First-principles data

An interstitial lithium atom in cristobalite-like GeSe₂ (No. 122) was studied in r2SCAN+rVV10 (remark: this charge state isn't settled), where its minimum Li–Se interatomic distance in charge state -1 equals 2.55 Å.